{"formula": "TaSiC2(010)", "sg": "Cm", "case": "6.5 Å film", "xc": "PBEsol", "surface energy [J/m2]": 2.11}
{"formula": "Sc2Mo2C3(001)", "sg": "C2/m", "case": "10.3 Å film", "xc": "LDA", "remark": "doubtful: it includes the strain energy of another functional's geometry", "surface energy [J/m2]": 2.43}
{"formula": "V4Cr(10-11)", "sg": "R-3m", "case": "10.3 Å film", "xc": "HSEsol", "remark": "doubtful: it includes the strain energy of another functional's geometry", "surface energy [J/m2]": 3.20}
{"formula": "Mg3RhCu2(110)", "sg": "P4/mmm", "case": "6.6 Å film", "xc": "rev-vdW-DF2", "remark": "doubtful: it includes the strain energy of another functional's geometry", "surface energy [J/m2]": 1.30}
{"formula": "ScTi2Fe3(101)", "sg": "P4/mmm", "case": "11.2 Å film", "xc": "r²SCAN", "remark": "doubtful", "surface energy [J/m2]": 2.00}
{"formula": "K2HOBr", "sg": "P21/m", "case": "(100) surface, 6.3 Å film", "xc": "WC", "remark": "doubtful: it includes the strain energy of another functional's geometry", "surface energy [J/m2]": 0.18}
{"formula": "Ir3Ni(110)", "sg": "P4/mmm", "case": "5.7 Å film", "xc": "vdW-DF-cx", "remark": "doubtful: it includes the strain energy of another functional's geometry", "surface energy [J/m2]": 3.55}
{"formula": "MgY2CoO6", "sg": "R-3", "case": "(11-20) surface, 10.8 Å film", "xc": "SevenNet-0 (machine-learned potential)", "surface energy [J/m2]": 0.77}
{"formula": "IrBiP(110)", "sg": "P21/c", "case": "8.6 Å film", "xc": "LDA", "remark": "doubtful: it includes the strain energy of another functional's geometry", "surface energy [J/m2]": 1.62}
{"formula": "IrSbTe(001)", "sg": "P213", "case": "12.8 Å film", "xc": "LDA", "surface energy [J/m2]": 1.42}
{"formula": "NaBaHgBi(110)", "sg": "F-43m", "case": "8.5 Å film", "xc": "PET-MAD-S 1.6+D3(BJ) (machine-learned potential)", "surface energy [J/m2]": 0.49}
{"formula": "La3Pd2CuAl3", "sg": "P-62m", "case": "(10-10) surface, 18.8 Å film", "xc": "BLYP", "remark": "doubtful: it includes the strain energy of another functional's geometry", "surface energy [J/m2]": 0.86}
{"formula": "Co4NiCu2(11-20)", "sg": "R3m", "case": "6.1 Å film", "xc": "MACE-MPA-0 (machine-learned potential)", "surface energy [J/m2]": 2.17}
{"formula": "In2GaP2Sb", "sg": "Cm", "case": "(010) surface, 8.4 Å film", "xc": "SevenNet-l3i5 (machine-learned potential)", "surface energy [J/m2]": 0.45}
{"formula": "SrZnBiSb", "sg": "I4/mmm", "case": "(100) surface, 4.5 Å film", "xc": "PBEsol", "surface energy [J/m2]": 0.55}
{"formula": "HfTi2N2(010)", "sg": "Immm", "case": "6.1 Å film", "xc": "HSE12s+SOC", "remark": "doubtful: it includes the strain energy of another functional's geometry", "surface energy [J/m2]": 2.02}
{"formula": "scheelite-type lutetium phosphate(001)", "case": "5.5 Å film", "xc": "r2SCAN+rVV10", "surface energy [J/m2]": 1.09}
{"formula": "Y5Bi4Se(100)", "sg": "I4/m", "case": "4.8 Å film", "xc": "PET-OMAD-S (machine-learned potential)", "surface energy [J/m2]": 0.79}
{"formula": "MgZrAg", "sg": "P4/nmm", "case": "(101) surface, 12.6 Å film", "xc": "LDA", "remark": "doubtful: it includes the strain energy of another functional's geometry", "surface energy [J/m2]": 1.54}
{"formula": "CaBiO2I(100)", "sg": "I4mm", "case": "8.0 Å film", "xc": "MACE-MPA-0 (machine-learned potential)", "surface energy [J/m2]": 0.44}
{"formula": "trititanium aluminide(10-10)", "sg": "P63/mmc", "case": "9.9 Å film", "xc": "PET-OMAD-S (machine-learned potential)", "surface energy [J/m2]": 2.13}
{"formula": "BaPtPdIn2(100)", "sg": "P4/nmm", "case": "4.7 Å film", "xc": "PET-MAD-S 1.6 (machine-learned potential)", "surface energy [J/m2]": 0.71}
{"formula": "U2RuC2(001)", "sg": "I4/mmm", "case": "12.3 Å film", "xc": "r²SCAN", "remark": "doubtful", "surface energy [J/m2]": 1.90}
{"formula": "Ir2B3(10-10)", "sg": "P63/mmc", "case": "10.7 Å film", "xc": "vdW-DF2", "remark": "doubtful: it includes the strain energy of another functional's geometry", "surface energy [J/m2]": 1.38}
{"formula": "ordered LiTe0.5S1.5(001)", "sg": "P21/c", "case": "3.8 Å film", "xc": "rMS-RPBEl", "remark": "doubtful: it includes the strain energy of another functional's geometry", "surface energy [J/m2]": 0.05}
{"formula": "YInSn", "sg": "P3m1", "case": "(11-20) surface, 4.6 Å film", "xc": "MACE-MPA-0 (machine-learned potential)", "surface energy [J/m2]": 0.56}
{"formula": "Pd2Ni2AgIn5", "sg": "P3m1", "case": "(11-20) surface, 6.6 Å film", "xc": "MACE-MPA-0 (machine-learned potential)", "surface energy [J/m2]": 0.78}
{"formula": "Sc3RuPt2(10-10)", "sg": "P-3m1", "case": "15.8 Å film", "xc": "optB86b-vdW", "remark": "doubtful: it includes the strain energy of another functional's geometry", "surface energy [J/m2]": 1.82}
{"formula": "Ba2As(110)", "sg": "Fm-3m", "case": "13.6 Å film", "xc": "r²SCAN", "surface energy [J/m2]": 0.48}
{"formula": "WCuAl(11-20)", "sg": "P3112", "case": "8.8 Å film", "xc": "HSE06", "remark": "doubtful: it includes the strain energy of another functional's geometry", "surface energy [J/m2]": 2.16}
{"formula": "Ta2PtPd4(100)", "sg": "C2/m", "case": "8.9 Å film", "xc": "HSE06", "remark": "doubtful: it includes the strain energy of another functional's geometry", "surface energy [J/m2]": 2.21}
{"formula": "Y2GeAs(001)", "sg": "Cmcm", "case": "6.0 Å film", "xc": "PET-OMAD-S (machine-learned potential)", "surface energy [J/m2]": 1.27}